Simulation summary

Formula; Space group; System; Method; Remark; Result
tetragonal SnO2 (P42/mnm) with 4.17% of the Sn atoms replaced by V (1.1×10²¹ cm⁻³); -; neutral dopants in a periodic supercell, undoped r2SCAN lattice parameters, without SOC; LAK on r2SCAN geometries; not checked against measurements; "average position of the lowest minority-spin V d state in the conduction band above E_VBM 3.21 eV; bottom of the lowest minority-spin V d level in the conduction band, above the valence band edge 3.09 eV; upper band edge of the lowest minority-channel V d state in the conduction band relative to the VBM 3.31 eV; occupation of the lowest minority-spin V d level in the conduction band 0.0 %; share on V of the lowest minority-spin V d level in the conduction band 85 %"
an adlayer of CH3O on Al-terminated Ni2Al3(10-11); -; 1.21 nm² cell; rev-vdW-DF2; not checked against measurements; "average formation energy per adsorbate at a coverage of 0.8 nm⁻², relative to gas-phase CH4, H2O and H2 -0.81 eV; average formation energy per adsorbate at a coverage of 2.5 nm⁻², relative to gas-phase CH4, H2O and H2 -0.70 eV; average formation energy per adsorbate at a coverage of 4.1 nm⁻², relative to gas-phase CH4, H2O and H2 -0.63 eV; average formation energy per adsorbate at a coverage of 5.8 nm⁻², relative to gas-phase CH4, H2O and H2 -0.56 eV"
F on O's site in amorphous In-Ga-Zn oxide (In:Ga:Zn = 4:1:1); -; at an O site originally bonded to In at 2.08 Å, In at 2.12 Å, In at 2.13 Å; DD-PBE0; "a learned potential made the glass; not checked against measurements; one site in one model; includes a lasting rearrangement of the glass"; Fermi level, counted upwards from the conduction band minimum, at which the ion takes two electrons and parts into a neutral O vacancy and a distant ion (charge +1) 0.48 eV
barium and tungsten co-doped o-HfO2 (Pbcn), dopant contents 3.12% Ba and 3.12% W of cation sites; -; zero stress, one Hf30BaWO64 special quasirandom structure (SQS); r2SCAN+rVV10; -; "effective coordination of O atoms 2.8; mean bond length at O sites 2.073 Å"
the gas-phase ligand exchange MoOCl3 + SiH2Cl2 → MoH(O)Cl2 + SiHCl3; -; -; CCSD(T)//ωB97X-D3(BJ); not checked against measurements; heat of reaction ΔH at 298 K -8.0 kJ/mol
H-transfer step from adsorbed CH3CHCH2 to the Pt(111) surface, CH3CHCH2* → CH2CHCH2* + H*; -; -; RPBE//rev-vdW-DF2; not checked against measurements; energy of reaction with all species adsorbed separately 0.09 eV
CuI (copper(I) iodide); F-43m; stretched along [110], otherwise unconstrained; r2SCAN; -; elastic modulus E in the small-strain limit 45 GPa
TaB2 (tantalum diboride); P6/mmm; palladium interstitial migration; r2SCAN; "not checked against measurements; the ideal crystal is unstable in this method"; "in-plane migration barrier, (001) plane 4.31 eV; upper bound on the 3D migration barrier 4.35 eV; transition-state solution energy of Pd, highest saddle, vs. elemental bulk Pd 10.95 eV; ΔE (true interstitial − most stable form, on a host atom's site) 4.16 eV; activation energy for migration as a true interstitial, with no stop on a host atom's site 0.15 eV"
amorphous Ga-Zn-O with Ga:Zn = 1:1; -; "Zn atom (bonded to 3 O and 1 H; to 4 O without the defect; 1.81 Å from the defect) at an O vacancy holding two H (charge 0; as two H on metals; the missing O was bonded to 2 Ga and 1 Zn; nearest metals Ga at 1.8 Å, Ga at 2.1 Å, Zn at 2.1 Å, Ga at 3.5 Å and Zn at 3.7 Å)"; LAK on r2SCAN geometries; "such values missed their lab check; a learned potential made the glass"; ⁶⁷Zn NQCC (C_Q) 24.7 MHz
AlN2Ti; I4_1/amd; argon interstitial migration, Ar sitting on an N site, N displaced, lowest-diffusivity direction, parallel to [001]; RPBE + harmonic transition-state theory on rescaled r2SCAN geometries and vibrations; "not checked against measurements; the small cell strains the interstitial, raising its energy; the small cell strains the saddle, raising its energy; most of the impurity would be trapped at vacancies, so a measured diffusivity would be lower"; "log10 diffusivity (m²/s, T = 100 °C) -37.9; log10 diffusivity (m²/s, T = 400 °C) -23.9; log10 diffusivity (m²/s, T = 800 °C) -17.4; activation energy for diffusion from the Arrhenius slope at 400 °C 2.32 eV; common logarithm of the diffusion frequency factor D₀ in m²/s at 400 °C -6.5"
rock-salt magnesium oxide; -; gallium–lithium defect pair (Ga_Mg–Li_Mg), charge +1, spin 1/2, about Cs symmetry, nucleus: O with 5 Mg at 2.06 to 2.10 Å and 1 Li at 2.10 Å, 2.98 Å from the atom with the most spin, mean of 2 alike; r2SCAN on HSE06 geometries; HSE06, which gave the structure, may spread the hole too far; "CQ(¹⁷O) -1.17 MHz; integrated spin magnetization in the atom's Voronoi volume 0.065 electrons"
ZrB2 (zirconium diboride); P6/mmm; bismuth-for-boron substitution; optB86b-vdW on r2SCAN geometries; "not checked against measurements; may not be converged with the cell's size"; defect formation energy of dissolved Bi, chemical potentials fixed by bulk Bi and bulk B 9.82 eV